formula	system	theory	remark	net Q_Bader/A of the bottom WC [e/nm²]	net sheet charge density of the upper Ir (Bader partitioning) [e/nm²]
W-terminated WC-type WC(0001) / fcc Ir(111) junction	written bottom/top, 12:13 surface unit cells matched, mismatch strain up to 1.5%, each crystal twisted by 16° from the previous one (close-packed rows)	r²SCAN	an idealized interface	6.5	-6.5